With HSE06 on r²SCAN geometries, we obtain for a Ga atom (bonded to 5 O; to 4 O without the defect; 2.66 Å from the defect) at interstitial H (charge +1; as a hydroxyl; nearest metals Ga at 2.3 Å, In at 2.6 Å, In at 2.6 Å, Ga at 2.7 Å and Ga at 2.7 Å) in amorphous In-Ga mixed oxide with a molar In-to-Ga ratio of 1:2 (remark: such values missed their lab check; a learned potential made the glass) a gallium-71 quadrupolar coupling C_Q of 15.6 MHz.
Calculations on a Ga atom (bonded to 4 O; 3.99 Å from the defect) at interstitial H (charge -1; as H on metal; nearest metals Ga at 1.5 Å, Zn at 2.1 Å, Ga at 2.7 Å, Zn at 2.9 Å and Ga at 3.1 Å) in amorphous Ga-Zn mixed oxide with a molar Ga-to-Zn ratio of 1:1 with r2SCAN meta-GGA (remark: such values missed their lab check; a learned potential made the glass; usually not the lowest form at this charge; includes a lasting rearrangement of the glass) yield a gallium-71 quadrupolar coupling C_Q of 10.8 MHz and an asymmetry η_Q of the quadrupole coupling tensor of 0.51.
Calculations on a Ga atom (with a share of the trapped electrons; neighbours O at 1.91, 1.95 and 1.95 Å; nearest metal Ga at 2.48 Å; 4.45 Å from the defect) at an O vacancy holding one H (charge -1; as H on metal; the missing O was bonded to 1 In and 3 Ga; nearest metals Ga at 1.8 Å, Ga at 2.0 Å, In at 2.5 Å, Ga at 2.5 Å and Ga at 3.1 Å) in amorphous In-Ga-Zn oxide (In:Ga:Zn = 1:4:1) with HSE06 on r²SCAN geometries (remark: such values missed their lab check; a learned potential made the glass; metals trap two of the electrons, and in HSE06 such forms are almost never as stable as charge +1) yield a gallium-71 quadrupolar coupling C_Q of -27.1 MHz and an asymmetry η_Q of the quadrupole coupling tensor of 0.51.
With HSE06 on r²SCAN geometries, we obtain for a Ga atom (bonded to 5 O; 3.49 Å from the defect) at an O vacancy holding one H (charge +1; as H on metal; the missing O was bonded to 2 In and 1 Ga; nearest metals Ga at 1.9 Å, In at 2.3 Å, In at 2.6 Å, In at 3.2 Å and In at 3.4 Å) in amorphous In-Ga oxide (In:Ga = 2:1) (remark: such values missed their lab check; a learned potential made the glass) a gallium-71 quadrupolar coupling C_Q of -10.1 MHz.